First-principles data

Crystal & Space group & Method & m$_{e}$* [m₀] \\
\hline
HfHgCuNaSSe$_{3}$ & No. 1 & PBEsol & 0.49 \\